| Compound | Case | Theory | Remark | Result |
|---|---|---|---|---|
| formation of CH2OH* and H* from CH3OH* on the Mo(110) slab with Cp preadsorbed at a surface density of 2.3 nm⁻² | 1.75 nm² cell | harmonic transition-state theory on RPBE//rev-vdW-DF2 | - | log10 of the backward rate constant in s⁻¹ (300 °C, per site at unit coverages) 3.4 |
| elementary step Al(CH2CHCH2)(C2H5)* → Al(CH2CHCH2)* + C2H5* on RhAl(110) with mixed Al/Rh termination | - | harmonic transition-state theory on r2SCAN+rVV10//rev-vdW-DF2 | the same calculation in rev-vdW-DF2 missed its lab check on barriers; the path may not begin at the reactant's pose | log10 of the backward rate constant in s⁻¹ (300 °C, per site at unit coverages) 9.4 |
| the reaction TiF2* + H* → TiF* + HF* on Si-terminated C49-TiSi2(021) (axes a < c < b) | - | harmonic transition-state theory on r2SCAN+rVV10//rev-vdW-DF2 | the same calculation in rev-vdW-DF2 missed its lab check on barriers; the saddle is only one stage's, and another may be higher; DFT didn't follow the whole path | log10 of the backward rate constant in s⁻¹ (300 °C, per site at unit coverages) 10.9 |
| elementary step SiBr2Cl2* + * → SiBr2Cl* + Cl* on NbSi2(10-12) with Si termination | - | harmonic transition-state theory on RPBE//rev-vdW-DF2 | a lower path, on which other bonds change too, may exist | log10 of the backward rate constant in s⁻¹ (300 °C, per site at unit coverages) -0.3; log10 of the reaction probability per collision from the gas (300 °C) -13.0 |
| elementary step Rh(PF3)3* + * → Rh(PF3)2* + PF3* on Rh(111) | - | harmonic transition-state theory on rev-vdW-DF2 | this method missed its lab check on barriers; the path may not begin at the reactant's pose; no saddle, as the path falls straight to the products | log10 of the backward rate constant in s⁻¹ (300 °C, per site at unit coverages) 10.6 |
| P2_ad → 2 P_ad on Ir(211) | - | harmonic transition-state theory on r2SCAN+rVV10//rev-vdW-DF2 | the same calculation in rev-vdW-DF2 missed its lab check on barriers | log10 of the backward rate constant in s⁻¹ (300 °C, per site at unit coverages) -2.3 |
| reaction AlH2(Cp)* → AlH2* + (Cp)* on Al-terminated γ-TiAl(110) | - | harmonic transition-state theory on RPBE//rev-vdW-DF2 | - | log10 of the backward rate constant in s⁻¹ (300 °C, per site at unit coverages) 9.7; log10 of the reaction probability per collision from the gas (300 °C) -0.2 |
| reaction MoCp2(NH)* + H* → MoCp(NH)* + CpH* on Mo/N-terminated β-Mo2N(001) | - | harmonic transition-state theory on rev-vdW-DF2 | this method missed its lab check on barriers; a lower path, on which other bonds change too, may exist | log10 of the backward rate constant in s⁻¹ (300 °C, per site at unit coverages) -5.8 |
| decomposition of *B2 to 2 *B over tetragonal MoSi2(112) with silicon termination | - | harmonic transition-state theory on RPBE//rev-vdW-DF2 | the surface itself rearranges; an adsorbed atom has sunk below the surface; the barrier may be far too high, as the path may not begin at the reactant's lowest pose; only an estimate, as no saddle converged | log10 of the backward rate constant in s⁻¹ (300 °C, per site at unit coverages) 5.0 |
| the reaction SiCl2N(C(CH3)(NCH3))(CH3)* → Me-amd* + SiCl2* on Ru/Si-terminated CsCl-type RuSi(110) | Me-amd: N,N'-dimethylacetamidinate | harmonic transition-state theory on rev-vdW-DF2 | this method missed its lab check on barriers; a lower minimum than the products' lies just after the saddle | log10 of the backward rate constant in s⁻¹ (300 °C, per site at unit coverages) 9.5 |
| the reaction Ta(CH3)3Cl2* + H* → Ta(CH3)2Cl2* + CH4* on Al-terminated Al3Ta(110) | - | harmonic transition-state theory on RPBE//rev-vdW-DF2 | - | log10 of the backward rate constant in s⁻¹ (300 °C, per site at unit coverages) -11.9 |
| reaction AlCpI2* → AlCpI* + I* on Al-terminated θ-CuAl2(001) | - | harmonic transition-state theory on r2SCAN+rVV10//rev-vdW-DF2 | the same calculation in rev-vdW-DF2 missed its lab check on barriers | log10 of the backward rate constant in s⁻¹ (300 °C, per site at unit coverages) 11.0; log10 of the reaction probability per collision from the gas (300 °C) 0.0 |